Simulation summary

When Mg3AlN3 (P4/mmm, No. 123) is calculated with HSE, the volume per atom is 12 Å³ per atom.
When MgS (P42/mnm, No. 136) is calculated with r²SCAN, the crystal density is 1.979 g/cm3, the mean distance to the closest neighbouring atom is 2.431 angstrom, the a is 6.821 angstrom, the unit-cell edge length c is 4.066 angstrom and the avg. NN distance at the S site (4 neighbors) is 2.450 angstrom. Measurements on MgS (cubic, Fm-3m) find a density of 2.68 g/cm³ (theoretical density).